Computed values

Sc3In2Te6 in No. 12 was studied in SG4, where its average DOS within approximately ±0.4 eV of the Fermi level equals 0.291 states/eV per atom.
Within HSEsol, the (0001) surface of Sn2Se3 in R-3c (9.7 Å film) is found to have a calculated energy gap of 0.00 eV.
Within HSE12s, the (11-20) facet of Ru2Co2NiAl5 in No. 166 (6.1 Å film) is found to have an average DOS within approximately ±0.2 eV of the Fermi level of 0.274 states/eV per atom.
La2Pt4NiGa3 in P-4m2 was studied in HISS, where its average DOS within approximately ±0.4 eV of the Fermi level equals 0.393 states/eV per atom.
WReS4 in No. 59 was studied in vdW-DF3-opt2, where its average DOS within approximately ±0.4 eV of the Fermi level equals 0.400 states/eV per atom.
A Sb_Ga^{×} center (site 2 of 4) in Ga8AsSb7 in No. 3 (32-atom cell) was studied in r²SCAN, where its average outward displacement of the defect's nearest neighbors equals 0.277 Å and its greatest distance moved by any host atom equals 0.278 Å.
The (100) facet of Ti2WB2 in No. 127 (9.0 Å film) was studied in r²SCAN+D3(BJ)-ATM, where its γ_surf equals 3.84 J m-2.
The (110) facet of Ga7Al3 in No. 12 (3.8 Å film) was studied in r²SCAN, where its γ_surf equals 0.69 J m-2.
Within r²SCAN, the (001) surface of Li3Ba2NbN4 in C2/c (14.3 Å film) is found to have an ionization potential of 3.06 eV.
Within r²SCAN, the (110) facet of SnAu in No. 221 (9.9 Å film) is found to have a γ_surf of 0.39 J m-2.
Within HSE06, the (100) facet of Ti3GaC in No. 127 (11.6 Å film) (remark: doubtful: it includes the strain energy of another functional's geometry) is found to have a γ_surf of 2.43 J m-2.
Within HISS, the (101) facet of Sc3Pt2In in No. 123 (6.3 Å film) (remark: doubtful) is found to have an average DOS within approximately ±0.2 eV of the Fermi level of 0.733 states/eV per atom.
Within r²SCAN+D3(BJ)-ATM+SOC, the (110) facet of LaRhGe in No. 109 (12.2 Å film) (remark: doubtful: it includes the strain energy of another functional's geometry) is found to have a γ_surf of 1.28 J m-2.
Within GGA-PBEsol, a neutral Ga vacancy in VIrCoGa in F-43m (32-atom cell, from the pure elements) is found to have an E_form of 2.29 eV.
The (0001) surface of Na2Li2PbSb2 in R-3m (8.4 Å film) was studied in HISS+SOC, where its calculated energy gap equals 0.73 eV.
IrCoPtAl in P4mm was studied in LDA (remark: doubtful: it includes the strain energy of another functional's geometry), where its formation energy equals -0.43 eV/atom.